Calculated properties

PBEsol + transition-state theory with r2SCAN vibrations gives Al2Ca in Fd-3m (stoichiometric crystal) (remark: the same calculation in r2SCAN missed its lab check on diffusion in compounds; a lower path may exist) a Arrhenius activation energy at 300 °C of the net-transport (not tracer) diffusivity of whole formula units of 2.34 eV, a log10 of the net-transport (not tracer) diffusivity of whole formula units in cm²/s at 100 °C of -32.9, a log10 of the net-transport (not tracer) diffusivity of whole formula units in cm²/s at 300 °C of -22.0 and a log10 of the net-transport (not tracer) diffusivity of whole formula units in cm²/s at 400 °C of -18.9. r2SCAN+rVV10 gives a free-standing (110) film of 14 cation layers cut from zinc blende (F-43m) ZnO (pristine surface, indexed using lattice parameters 4.5, 4.5 and 4.5 Å) (remark: not checked against measurements) a spacing between cation layers 1 and 2 (counted from the surface, mean of both faces) of 1.330 Å, a spacing between cation layers 2 and 3 (counted from the surface, mean of both faces) of 1.677 Å, a spacing between cation layers 3 and 4 (counted from the surface, mean of both faces) of 1.579 Å, a spacing between cation layers 4 and 5 (counted from the surface, mean of both faces) of 1.621 Å, a spacing between cation layers 5 and 6 (counted from the surface, mean of both faces) of 1.601 Å and a spacing between cation layers 6 and 7 (counted from the surface, mean of both faces) of 1.611 Å. LDA gives antipolar orthorhombic (Pbca) HfO2 with Sc on 3.12% of the cation sites and Nb on 3.12% of the cation sites (stress-free, one quasi-random Hf30ScNbO64 cell) (remark: not checked against measurements) a shortest edge of the pseudocubic cell of 4.943 Å, a middle edge of the pseudocubic cell of 4.997 Å and a longest edge of the pseudocubic cell of 5.172 Å. RPBE//r2SCAN+rVV10 predicts that the reaction HBr(g) → Br(surface) + 1/2 H2(g) on initially clean Cu(110) after adsorption of 16.7 Br atoms per nm² (cell area 0.72 nm²) (remark: r2SCAN+rVV10 missed its lab check; a rebuilt layer, which a real surface needn't reach) has a mean reaction energy (from zero up to this coverage) of -0.39 eV. harmonic transition-state theory on optB88-vdW//rev-vdW-DF2 predicts that the elementary step *PO → *O + *P on Ru(0001) (remark: the same calculation in rev-vdW-DF2 missed its lab check on barriers) has a log10 of the forward rate constant in s⁻¹ (200 °C) of 4.7, a log10 of the forward rate constant in s⁻¹ (300 °C) of 6.1, a log10 of the forward rate constant in s⁻¹ (400 °C) of 7.0 and a log10 of the backward rate constant in s⁻¹ (300 °C, per site at unit coverages) of -0.3. a collision-limit estimate on ωB97M(2)//PBE0-D3(BJ) gives the gas-phase reaction WOCl4(OMe2) → WOCl4 + Me2O (remark: not checked against measurements) a log10 of an upper bound on the high-pressure rate constant in s⁻¹ (200 °C) of 9.7, a log10 of an upper bound on the high-pressure rate constant in s⁻¹ (300 °C) of 11.1 and a log10 of an upper bound on the high-pressure rate constant in s⁻¹ (400 °C) of 12.1. rev-vdW-DF2 predicts that CH$_2$OH(a) → CHOH(a) + H(a) on the Ir(211) facet (remark: this method missed its lab check; no saddle, as the path falls straight to the products) has an energy of the proposed path's top above the adsorbed reactant of 0.19 eV. PBEsol on HSE06 geometries predicts that Hf on Si's site next to a vacancy of O in alpha-quartz SiO2 in P3221 (charge -1, spin 1/2, about C1 symmetry, nucleus: O with 2 Si at 1.59 to 1.68 Å, 3.87 Å from the atom with the most spin) (remark: a lower, rearranged state exists) has an isotropic ¹⁷O hyperfine coupling a of -12.8 MHz, an axial ¹⁷O hyperfine coupling b (A∥ = a + 2b) of -2.61 MHz, a quadrupole coupling eQVzz/h of ¹⁷O of -4.61 MHz and a net spin on the atom (in its Voronoi cell) of 0.026 electrons. RPBE gives Rh_3 supported on the 0.5 ML (2×1) phase of O chemisorbed in the threefold hollows of Mo(110) (lowest energy found, reactions with the surface allowed) (remark: the same calculation in r2SCAN+rVV10 missed its lab check; it reacts with the surface, and a lower structure may well be missing) a binding energy per atom against isolated adatoms (positive if bound) of 0.59 eV, an energy per atom relative to the bulk metal of 0.27 eV and a binding energy per atom against free atoms (positive if bound) of 4.72 eV. harmonic transition-state theory on RPBE//rev-vdW-DF2 predicts that CH$_3$C(O)O(a) → CH$_2$C(O)O(a) + H(a) on the Rh(111) facet has a log10 of the forward rate constant in s⁻¹ (200 °C) of -1.2, a log10 of the forward rate constant in s⁻¹ (300 °C) of 1.2, a log10 of the forward rate constant in s⁻¹ (400 °C) of 2.9 and a log10 of the backward rate constant in s⁻¹ (300 °C, per site at unit coverages) of 8.3. r²SCAN predicts that polar orthorhombic (Pca21) Hf$_{0.5}$Zr$_{0.5}$O$_2$ with Al on 6.25% of the cation sites and Ta on 6.25% of the cation sites (zero stress, single Hf$_{14}$Zr$_{14}$Al$_2$Ta$_2$O$_{64}$ SQS, homogeneous polarization switching via Pbcm, O ions crossing the cation planes) (remark: the same calculation in r2SCAN+rVV10 missed its lab check; real films switch at far lower fields) has an intrinsic coercive field from the path's steepest slope (forward) of 15.9 MV/cm and an intrinsic coercive field from the path's steepest slope (backward) of 17.1 MV/cm. LAK on r2SCAN geometries gives a Ga atom (bonded to 4 O; 3.33 Å from the defect) at interstitial H (charge +1; as a hydroxyl; nearest metals Zn at 2.5 Å, In at 2.8 Å, In at 2.8 Å, Ga at 3.0 Å and In at 3.1 Å) in amorphous InGaZnO4 (cooled at 270 K/ps) (remark: such values missed their lab check; a learned potential made the glass) a quadrupole coupling C_Q of ⁷¹Ga of 18.2 MHz. r2SCAN + spin-orbit coupling gives Li3Pb in Fm-3m (r2SCAN structure) a mean Fermi velocity of 7.60 ×10⁵ m/s. harmonic transition-state theory on rev-vdW-DF2 gives the breakdown of the cyclopentadienyl complex Al(N(CH$_3$)$_2$)2(Cp) into Al(N(CH$_3$)$_2$)(Cp) and N(CH$_3$)$_2$ (all adsorbed) on the aluminum/cobalt-terminated (110) face of CoAl (remark: this method missed its lab check on barriers; the program warned about an electronic state) a log10 of the forward rate constant in s⁻¹ (200 °C) of 6.5, a log10 of the forward rate constant in s⁻¹ (300 °C) of 7.7 and a log10 of the forward rate constant in s⁻¹ (400 °C) of 8.6. transition-state theory with Eckart tunneling on ωB97M-V//ωB97X-D3(BJ) (ωB97X-V for some structures) predicts that the gas-phase protolysis WCl6 + CH3OH → W(CH3O)Cl5 + HCl (remark: this method missed its lab check on rates; part of the path wasn't followed, so the barrier may be higher) has a log10 of the reaction probability per collision (100 °C, high-pressure limit) of -13.1, a log10 of the reaction probability per collision (200 °C, high-pressure limit) of -11.2, a log10 of the reaction probability per collision (300 °C, high-pressure limit) of -10.0 and a log10 of the reaction probability per collision (400 °C, high-pressure limit) of -9.1. r2SCAN+rVV10 predicts that the band of the torsion of OH bonded to Hf (mixed with the bend of OH bonded to Hf; the higher in wavenumber of 2 such; one mode per cell) at the reacting site after the step O-H* + HfI4 → O-HfI3* + HI on hydroxylated monoclinic HfO$_2$($\bar{1}$11) with terminal and bridging OH densities of 2.3 and 2.3 nm⁻² respectively (simulation cell of 1.3 nm²) (remark: such values missed their lab check in r2SCAN+rVV10; the product may have lower forms) has a harmonic wavenumber of 539 cm-1.